Computed values

When LaNb3O6 in P6322 is calculated with DFT-r2SCAN, the high-frequency dielectric constant ε<sub>∞</sub> is 8.27, the frequency of the lowest Γ-point optical mode is 63 cm⁻¹ and the highest Γ-point phonon frequency including LO–TO splitting is 699 cm⁻¹.
When Ti<sub>7</sub>La<sub>4</sub>Pb<sub>4</sub>O<sub>24</sub> in P1, no. 1 is calculated with r²SCANh, the high-frequency dielectric constant ε<sub>∞</sub> is 5.78, the frequency of the lowest Γ-point optical mode is 36 cm⁻¹ and the highest Γ-point phonon frequency including LO–TO splitting is 816 cm⁻¹.
We ran DFT-r2SCAN on Si8H3Br3 in P63 and found that its high-frequency dielectric constant ε<sub>∞</sub> is 5.62, its frequency of the lowest Γ-point optical mode is 41 cm⁻¹, its highest Γ-point phonon frequency including LO–TO splitting is 2244 cm⁻¹ and its dielectric factor 1/ε∞ − 1/ε0 in the Fröhlich coupling is 0.0265.
We ran DFT-r2SCAN on Mo<sub>3</sub>Si<sub>4</sub>As<sub>4</sub>Se<sub>2</sub>S<sub>6</sub> in Cm, no. 8 and found that its high-frequency dielectric constant ε<sub>∞</sub> is 9.54, its wavenumber of the softest optical phonon is 64 cm⁻¹, its highest Γ-point phonon frequency including LO–TO splitting is 523 cm⁻¹, its largest principal refractive index is 3.40 and its ⟨Z*⟩(Mo) is -2.40 e.
We ran DFT-r2SCAN on ordered NaSn<sub>0.5</sub>Ge<sub>0.5</sub>I<sub>1.5</sub>Br<sub>1.5</sub> in P2<sub>1</sub>/m, no. 11 and found that its high-frequency dielectric constant ε<sub>∞</sub> is 4.44.
When MgZnIn4Ge2N8 in P1 is calculated with r²SCANh, the high-frequency dielectric constant ε<sub>∞</sub> is 5.82, the frequency of the lowest Γ-point optical mode is 103 cm⁻¹ and the highest Γ-point phonon frequency including LO–TO splitting is 757 cm⁻¹.
We ran DFT-r2SCAN on KTlRe2O8 in I-4 and found that its high-frequency dielectric constant ε<sub>∞</sub> is 3.11, its frequency of the lowest Γ-point optical mode is 47 cm⁻¹ and its highest Γ-point phonon frequency including LO–TO splitting is 992 cm⁻¹.
We ran HSEsol on Ba2Y2ZrTiN6 in C2 and found that its high-frequency dielectric constant ε<sub>∞</sub> is 6.85, its frequency of the lowest Γ-point optical mode is 60 cm⁻¹ and its highest Γ-point phonon frequency including LO–TO splitting is 810 cm⁻¹.
When NaBa4Y2B8O18IBr2 in P42nm is calculated with DFT-r2SCAN, the high-frequency dielectric constant ε<sub>∞</sub> is 3.07, the frequency of the lowest Γ-point optical mode is 19 cm⁻¹, the highest Γ-point phonon frequency including LO–TO splitting is 1421 cm⁻¹ and the mean polar phonon frequency is 84 cm⁻¹.
When Ta<sub>2</sub>ZnCuCaN<sub>5</sub> in Cc, no. 9 is calculated with DFT-HSE06, the high-frequency dielectric constant ε<sub>∞</sub> is 6.09, the frequency of the lowest Γ-point optical mode is 34 cm⁻¹ and the highest Γ-point phonon frequency including LO–TO splitting is 903 cm⁻¹.
When TiSn3O8 in Immm is calculated with DFT-HSE06, the high-frequency dielectric constant ε<sub>∞</sub> is 4.32, the frequency of the lowest Γ-point optical mode is 110 cm⁻¹ and the highest Γ-point phonon frequency including LO–TO splitting is 787 cm⁻¹.
When Ti<sub>2</sub>Y<sub>2</sub>O<sub>7</sub> in P-1, no. 2 is calculated with DFT-r2SCAN, the high-frequency dielectric constant ε<sub>∞</sub> is 4.85, the frequency of the lowest Γ-point optical mode is 86 cm⁻¹, the highest Γ-point phonon frequency including LO–TO splitting is 827 cm⁻¹, the mean polar phonon frequency is 198 cm⁻¹ and the minimum principal static dielectric constant ε<sub>s</sub>,min is 22.7.
When Hf2TiO6 in Pca21 is calculated with r²SCANh, the high-frequency dielectric constant ε<sub>∞</sub> is 4.87, the frequency of the lowest Γ-point optical mode is 60 cm⁻¹ and the highest Γ-point phonon frequency including LO–TO splitting is 858 cm⁻¹.
When ordered Sr<sub>0.5</sub>Ca<sub>0.5</sub>TaO<sub>2</sub>N in P2<sub>1</sub>, no. 4 is calculated with DFT-HSE06, the high-frequency dielectric constant ε<sub>∞</sub> is 5.58, the frequency of the lowest Γ-point optical mode is 58 cm⁻¹ and the highest Γ-point phonon frequency including LO–TO splitting is 1006 cm⁻¹.
When AlCuTe<sub>2</sub> in I-42d, no. 122 is calculated with HSE06+D3, the high-frequency dielectric constant ε<sub>∞</sub> is 7.71, the frequency of the lowest Γ-point optical mode is 55 cm⁻¹ and the highest Γ-point phonon frequency including LO–TO splitting is 356 cm⁻¹.
When cubic Gd<sub>2</sub>Ge<sub>2</sub>O<sub>7</sub> is calculated with HSE06, on the structure from r²SCAN, the high-frequency dielectric constant ε<sub>∞</sub> is 4.06.
When NiSrBa<sub>3</sub>O<sub>5</sub> in P4/nmm, no. 129 is calculated with HSE06, on the structure from r²SCAN+U, the high-frequency dielectric constant ε<sub>∞</sub> is 3.80.
We ran DFT-r2SCAN on Na<sub>4</sub>C<sub>3</sub>N<sub>4</sub> in I-42d, no. 122 and found that its high-frequency dielectric constant ε<sub>∞</sub> is 2.40, its wavenumber of the softest optical phonon is -54 cm⁻¹ and its highest Γ-point phonon frequency including LO–TO splitting is 2138 cm⁻¹.
We ran HSE06, on the structure from r²SCAN+U on MnNaF<sub>3</sub> in Pnma, no. 62 and found that its high-frequency dielectric constant ε<sub>∞</sub> is 2.11.
Measurements on CdS (wurtzite, P63mc) find an electronic permittivity of 5.4. When NaCl-type CdS is calculated with DFT-HSE06, the high-frequency dielectric constant ε<sub>∞</sub> is 7.39, the frequency of the lowest Γ-point optical mode is 127 cm⁻¹ and the highest Γ-point phonon frequency including LO–TO splitting is 270 cm⁻¹.
We ran r²SCANh on HgTiO3 in R-3 and found that its high-frequency dielectric constant ε<sub>∞</sub> is 5.85, its frequency of the lowest Γ-point optical mode is 71 cm⁻¹ and its highest Γ-point phonon frequency including LO–TO splitting is 730 cm⁻¹.